First-principles data

| Formula | Space group | System | Method | Remark | Result |
|---|---|---|---|---|---|
| Y5Ge3C | P6_3/mcm | - | HSE06 hybrid DFT | - | near-Fermi-level density of states (DOS, window half-width ≈ 0.4 eV) 0.411 states/eV per atom |
| Ni2CoFe3Ge3 | Amm2 | - | r2SCAN+rVV10 | - | near-Fermi-level density of states (DOS, window half-width ≈ 0.4 eV) 0.636 states/eV per atom; electron spin polarization in an energy window around EF -52.19 %; maximum site-projected spin moment 2.725 μB |
| Cr3InMg2S8 | R-3m | substitutional Ni on the Cr site (NiCr), 1 of 6 replaced | r2SCAN+rVV10 | not the ground state | total spin moment per cell 16 μB; maximum site-projected spin moment 2.913 μB |
| AlYO2S | P4mm | neutral vacancy on the S sublattice (VS), 40-atom cell, μi = μi(pure element) | DFT-LDA | doubtful: it includes the strain energy of another functional's geometry | formation energy E_f 5.0 eV |